Calculated properties

formula, case, method, result
transition state of the gas-phase reaction MoH2Cp2 + SiCl(OSiH3)3 → MoHCp2Cl + SiH(OSiH3)3, singlet path; second reactant: a molecular model of a chloride; surface modeled: silica, ωB97X-D3(BJ), absolute value of the imaginary frequency 205 1/cm; length of the additional Mo-Si bond between the two reactants 3.55 angstrom; Mayer bond order (MBO) of the additional Mo–Si bond linking the reactants 0.13; overall charge on the first reactant's atoms by Hirshfeld (stockholder) partitioning 0.53 e
transition state of the gas-phase oxygen transfer Ir(Me-amd)(CO) + N2O → IrO(Me-amd)(CO) + N2, "singlet path; Me-amd: N,N'-dimethylacetamidinate", ωB97X-D3(BJ), absolute value of the imaginary frequency 364 1/cm; iridium–nitrogen interatomic distance (shorter additional reactant–reactant bond) 1.95 angstrom; Ir–N Mayer bond order (shorter extra bond linking the reactants) 0.68; r(Ir-N) for the longer additional inter-reactant bond 3.02 angstrom; Mayer bond order of the longer additional Ir-N bond between the two reactants 0.13; overall charge on the first reactant's atoms by Hirshfeld (stockholder) partitioning 0.38 e
activated complex of the gas-phase reaction in which Si₂Cl₆ silylates WO₂Cl₂ to yield WO₂(SiCl₃)Cl and SiCl₄, via the spin-singlet route, ωB97X-D3(BJ), absolute value of the imaginary frequency 106 1/cm; length of the additional W-Si bond between the two reactants 3.02 angstrom; Mayer bond order (MBO) of the additional W–Si bond linking the reactants 0.20; length of the additional W-Cl bond between the two reactants 2.78 angstrom; Mayer bond order (MBO) of the additional W–Cl bond linking the reactants 0.24; overall charge on the first reactant's atoms by Hirshfeld (stockholder) partitioning -0.13 e
transition state for the gas-phase protolysis reaction WO(OH)₂F₂ + H₂O → WO(OH)₃F + HF, via the spin-singlet route, ωB97X-D3(BJ), absolute value of the imaginary frequency 426 1/cm; overall charge on the first reactant's atoms by Hirshfeld (stockholder) partitioning -0.06 e
transition state of the gas-phase ligand exchange Mo(CH2CHCH2)Cp(CO)2 + Al(C2H5)3 → Mo(C2H5)Cp(CO)2 + Al(CH2CHCH2)(C2H5)2, via the spin-singlet route, ωB97X-D3(BJ), absolute value of the imaginary frequency 112 1/cm; overall charge on the first reactant's atoms by Hirshfeld (stockholder) partitioning 0.21 e
transition state of the gas-phase abstraction Mo((CH3)3CN)2Cl2 + SiH3 → Mo((CH3)3CN)2Cl + SiH3Cl, along the doublet reaction coordinate, ωB97X-D3(BJ), absolute value of the imaginary frequency 126 1/cm; length of the additional Mo-Si bond between the two reactants 2.76 angstrom; Mayer bond order (MBO) of the additional Mo–Si bond linking the reactants 0.45; overall charge on the first reactant's atoms by Hirshfeld (stockholder) partitioning -0.06 e; net spin population on the first reactant fragment 0.76
transition state of the gas-phase protolysis Ti(CH3CH(CH3)O)4 + N2H4 → Ti(CH3CH(CH3)O)3(NH2NH) + CH3CH(CH3)OH, via the spin-singlet route, ωB97X-D3(BJ), absolute value of the imaginary frequency 1088 1/cm; overall charge on the first reactant's atoms by Hirshfeld (stockholder) partitioning -0.16 e
TS for the homogeneous vapor-phase exchange of ligands that converts AlF₃ and BBr₃ into AlBrF₂ and BBr₂F, elementary reaction 2 of 2 in the spin-singlet route, ωB97X-D3(BJ), absolute value of the imaginary frequency 179 1/cm; overall charge on the first reactant's atoms by Hirshfeld (stockholder) partitioning -0.05 e
TS for the homogeneous vapor-phase exchange of ligands that converts SiBr₄ and Ga(CH₃)₃ into SiBr₃CH₃ and Ga(CH₃)₂Br, via the spin-singlet route, ωB97X-D3(BJ), absolute value of the imaginary frequency 206 1/cm; overall charge on the first reactant's atoms by Hirshfeld (stockholder) partitioning -0.01 e
activated complex through which PH₃ oxidatively adds to RhCl(CO) in the gas phase to yield RhH(PH₂)Cl(CO), triplet channel, ωB97X-D3(BJ), absolute value of the imaginary frequency 181 1/cm; overall charge on the first reactant's atoms by Hirshfeld (stockholder) partitioning -0.10 e; net spin population on the first reactant fragment 1.29
transition state of the gas-phase addition MoOCl4 + SiH3N(CH3)2 → Mo(N(CH3)2)(SiH3O)Cl4, via the spin-singlet route, ωB97X-D3(BJ), absolute value of the imaginary frequency 182 1/cm; overall charge on the first reactant's atoms by Hirshfeld (stockholder) partitioning -0.09 e
the transition state of the gas-phase ligand exchange BBr3 + GeH4 → BHBr2 + GeH3Br, singlet path, ωB97X-D3(BJ), absolute value of the imaginary frequency 205 1/cm; length of the additional B-Ge bond between the two reactants 2.58 angstrom; Mayer bond order (MBO) of the additional B–Ge bond linking the reactants 0.17; overall charge on the first reactant's atoms by Hirshfeld (stockholder) partitioning -0.25 e